DFT results

baddeleyite-type hafnium(IV) oxide, Si-Sr pair (Si(Hf)–Sr(Hf)), most stable configuration of each charge state / r²SCAN (remark: not checked against measurements) / V_rel (q = -2, E_F = VBM): 15.5 Å³ / charge-state -2 relaxation volume, Fermi level pinned to the conduction band edge: 13.7 Å³ / formation energy shift per percent of tensile biaxial (001) strain, q = -2, at E_F = E_V: -213 meV/% / strain sensitivity of the charged-state formation energy at the VBM, q = -2, uniaxial tensile stress along [100], signed per unit tensile strain: -222 meV/%
wurtzite gallium mononitride [P63mc], Fe-vacancy pair (Fe(Ga)–V(Ga)), most stable configuration of each charge state / r²SCAN (remark: the spin is unsure; not checked against measurements) / V_rel (q = +1, E_F = VBM): 4.2 Å³ / charge-state +1 relaxation volume, Fermi level pinned to the conduction band edge: 9.9 Å³ / formation energy shift per percent of tensile biaxial (001) strain, q = +1, at E_F = E_V: -133 meV/% / lowest slope of formation energy vs. tensile strain among defect orientations, uniaxial stress along [100], charge +1, Fermi level at the valence band maximum: -47 meV/% / formation energy change per unit tensile strain under [100] uniaxial stress, highest value over orientations, q = +1, E_F at the valence band maximum: -44 meV/%
cubic yttrium sesquioxide [Ia-3], Ca-N pair (Ca(Y)–N(O)), most stable configuration of each charge state / DD-r2SCAN (remark: not checked against measurements) / V_rel (q = -1, E_F = VBM): 6.3 Å³ / charge-state -1 relaxation volume, Fermi level pinned to the conduction band edge: 1.7 Å³
m-zirconium(IV) oxide, F-Ga pair (F(O)–Ga(Zr)), most stable configuration of each charge state / DD-r2SCAN (remark: not checked against measurements) / relaxation volume ΔV_rel of the 0 charge state: -1.0 Å³ / formation energy sensitivity to equibiaxial tensile strain in the (001) plane for the defect with charge 0, ∂E_form/∂ε: 103 meV/% / formation energy change per unit tensile strain under [100] uniaxial stress, defect charge 0: 3 meV/%
corundum (aluminum(III) oxide), Zr-H pair (Zr(Al)–H(i)), most stable configuration of each charge state / HSE06 (remark: not checked against measurements) / relaxation volume ΔV_rel of the 0 charge state: 13.1 Å³ / formation energy sensitivity to equibiaxial tensile strain in the (001) plane for the defect with charge 0, ∂E_form/∂ε: -434 meV/% / formation energy change per unit tensile strain under [100] uniaxial stress, defect charge 0: -152 meV/%
w-aluminium nitride, Li-Mg pair (Li(Al)–Mg(Al)), most stable configuration of each charge state / HSE06 (remark: the pair may not be bound; not checked against measurements) / V_rel (q = -2, E_F = VBM): 8.9 Å³ / charge-state -2 relaxation volume, Fermi level pinned to the conduction band edge: -5.1 Å³ / formation energy shift per percent of tensile biaxial (001) strain, q = -2, at E_F = E_V: -470 meV/% / lowest slope of formation energy vs. tensile strain among defect orientations, uniaxial stress along [100], charge -2, Fermi level at the valence band maximum: -169 meV/% / formation energy change per unit tensile strain under [100] uniaxial stress, highest value over orientations, q = -2, E_F at the valence band maximum: -166 meV/%
periclase (magnesium monoxide), Sc-Ti pair (Sc(Mg)–Ti(Mg)), most stable configuration of each charge state / r²SCAN (remark: not checked against measurements) / V_rel (q = +1, E_F = VBM): 7.3 Å³ / charge-state +1 relaxation volume, Fermi level pinned to the conduction band edge: 17.1 Å³
diamond cubic elemental silicon, Bi-Te pair (Bi(Si)–Te(Si)), most stable configuration of each charge state / HSE06 / relaxation volume ΔV_rel of the 0 charge state: 24.6 Å³ / formation energy sensitivity to equibiaxial tensile strain in the (001) plane for the defect with charge 0, ∂E_form/∂ε: -189 meV/% / strain sensitivity of the defect formation energy under [110] uniaxial tensile stress, signed minimum over orientations (q = 0): -103 meV/% / strain derivative of the defect formation energy for uniaxial stress along [110] (tensile strain positive), charge state 0, maximum over defect orientations: -74 meV/%